At the r²SCAN level, a (010)-oriented surface of Cd<sub>5</sub>STe<sub>4</sub> in Cm, monoclinic (t<sub>film</sub> = 6.8 Å) shows an electron affinity of 3.68 eV.